Crystal; Symmetry; Theory; Bulk modulus B [GPa]
In2ZnSr5; No. 55; r²SCAN; 23
MoZrO4; No. 141; r2SCAN+U; 271
AlZnTi3; No. 63; r²SCAN; 112
ordered Cd0.2Zn0.8Se; No. 119; r²SCAN; 62
C16H12I2; R-3m; r2SCAN+rVV10; 12
Y8ZnSe4S3; R-3m; r²SCAN; 80
Sc2SbSe; No. 123; r²SCAN; 77
ZrZn2F8; No. 12; r²SCAN; 72
C7H9CuNO7P2; No. 2; r2SCAN+rVV10; 32
CoCuGeS4; No. 74; r²SCAN; 107
Ga2RhRuLa; No. 119; r²SCAN; 114
Ag4Mg2LaCa; No. 166; r²SCAN; 55